## Ba₅SrLa₂In₈ in #139
HSEsol results
remark: doubtful: the cell and its end members may not have kept one structure
Sr₃LaIn₄–Ba₃LaIn₄ mixing energy (P4/mmm endmembers as reference): -5.005 meV/atom

## Ba3Sr3La2In8 in I4/mmm
PBEsol results
remark: doubtful: the cell and its end members may not have kept one structure
Sr₃LaIn₄–Ba₃LaIn₄ mixing energy (P4/mmm endmembers as reference): 0.606 meV/atom